AlSc (Pm3̄m), solute Y atoms, rich limits from the elemental reference phases or the onset of spontaneous vacancy formation, neglecting secondary compound phases by PBEsol on r2SCAN geometries (remark: the same calculation in r2SCAN missed its lab check; this route is in doubt) => Sc-rich equilibrium activation enthalpy of diffusion via V_Sc, with its most stable site as the zero of energy 2.87 eV, equilibrium activation energy for diffusion by the Al vacancy mechanism, relative to its most stable site (Sc-rich limit) 3.55 eV, equilibrium activation energy for diffusion by the Sc vacancy mechanism, relative to its most stable site (Al-rich limit) 1.94 eV, Al-rich equilibrium activation enthalpy of diffusion via V_Al, with its most stable site as the zero of energy 6.35 eV